[GGA-PBEsol] CrTi6C4Al (space group P-6m2, hexagonal), +1% biaxial strain parallel to (0001): density of states within about 0.4 eV of the Fermi level = 0.455 states/eV per atom, spin polarisation near the Fermi level = 4.17 %, largest spin moment on one atom = 2.594 μB
[GGA-PBEsol] Fe9PtPd2 (space group P4/mmm, tetragonal): density of states within about 0.4 eV of the Fermi level = 1.153 states/eV per atom, spin polarisation near the Fermi level = -45.16 %, largest spin moment on one atom = 2.670 μB
[GGA-PBE] TiW3Al2C2 (space group P-3m1, trigonal), 0% unlike-species pairs, P-3m1 ordering: density of states within about 0.4 eV of the Fermi level = 0.486 states/eV per atom
[PBE+D3(BJ)] W2MoReS8 (space group Pmm2, orthorhombic), +0.75% [100] uniaxial strain: density of states within about 0.4 eV of the Fermi level = 0.237 states/eV per atom, energy relative to the unstrained cell = 0.574 meV/atom, uniaxial stress, positive in tension = 1.358 GPa
[GGA-PBE] Cu2MnSnSe4 (space group Pmm2): density of states within about 0.4 eV of the Fermi level = 0.307 states/eV per atom, spin polarisation near the Fermi level = 16.24 %, largest spin moment on one atom = 4.090 μB, energy relative to the I-42m order = 24.69 meV/atom
[GGA-PBEsol] Sn (space group Pm-3m): density of states within about 0.4 eV of the Fermi level = 0.553 states/eV per atom
[PBE+D3(BJ)] Ag5CuSn6 (space group P-3m1), -1.5% biaxial strain in the (0001) plane: density of states within about 0.4 eV of the Fermi level = 0.352 states/eV per atom, mean in-plane stress, positive in tension = -2.131 GPa
[GGA-PBE] Au9HgSn2 (space group C2, monoclinic), +3% biaxial strain parallel to (001), zero out-of-plane strain: density of states within about 0.4 eV of the Fermi level = 0.321 states/eV per atom, mean in-plane stress, positive in tension = 4.636 GPa
[DFT-LDA] VSnS4 (space group P2/m, monoclinic), constrained to the VSnSe4 lattice: density of states within about 0.4 eV of the Fermi level = 0.652 states/eV per atom, largest spin moment on one atom = 0.545 μB
[r2SCAN meta-GGA] ReMoO6 (space group P4/nmm, tetragonal), -1.5% biaxial strain parallel to (001): density of states within about 0.4 eV of the Fermi level = 0.180 states/eV per atom, mean in-plane stress, positive in tension = -7.667 GPa
[DFT-LDA] CuNiS2 (space group P-6m2, hexagonal): density of states within about 0.4 eV of the Fermi level = 0.767 states/eV per atom, largest spin moment on one atom = 0.000 μB
[optB88-vdW] Au4In7Bi (space group Amm2, orthorhombic), +2.4% biaxial strain parallel to (100), zero out-of-plane strain: density of states within about 0.4 eV of the Fermi level = 0.380 states/eV per atom
[MS2] Cr3SiO8 (space group Pmmm, orthorhombic): density of states within about 0.4 eV of the Fermi level = 0.227 states/eV per atom, spin polarisation near the Fermi level = 99.42 %, largest spin moment on one atom = 2.223 μB
[GGA-PBE] Ti2TaNbCo8 (space group R3m, rhombohedral): density of states within about 0.4 eV of the Fermi level = 1.473 states/eV per atom
[GGA-PBE] Hf5NbC6 (space group C2/m), -1% biaxial strain in the (001) plane: density of states within about 0.4 eV of the Fermi level = 0.185 states/eV per atom, energy relative to the unstrained cell = 4.428 meV/atom, mean in-plane stress, positive in tension = -5.794 GPa
[optB86b-vdW] W5Ge3 (space group P63/mcm, hexagonal): density of states within about 0.4 eV of the Fermi level = 0.701 states/eV per atom